Calculated properties

HSE06 run on polar orthorhombic (Pca21) ZrO2 with Be on 3.12% of the cation sites and compensating vacancies on 1.56% of the O sites, stress-free, one quasi-random Zr31BeO63 cell (remark: not checked against measurements) finished: lattice constant a = 5.267 Å, lattice constant b = 5.075 Å, lattice constant c = 5.076 Å